| crystal | space group | system | functional | remark | highest stable charge [e] |
|---|---|---|---|---|---|
| diamond cubic silicon | Fd$\bar{3}$m | point defect Fe$_{i}$ | DD-RSH-CAM | a lower state may be missing; a charge may not be stable; this method missed its lab check | 2 |